- AsI2KSr2 (P-6m2, no. 187), same cell size and shape as RbSr2AsI2: GW (G₀W₀@PBE) theoretical E_gap 1.67 eV
- ordered AlAs0.5Sb0.5 (Cm, no. 8), Cm atomic arrangement with 44% mixed pairs: HSE06@PBE theoretical E_gap 1.28 eV
- CoNi3Si4 (R3, no. 146), -1% strain applied along the [0001] axis: r²SCAN theoretical E_gap 0.00 eV
- N8Si5Zr (Pm, no. 6), same cell size and shape as GeSi5N8: HSE06@PBE theoretical E_gap 4.43 eV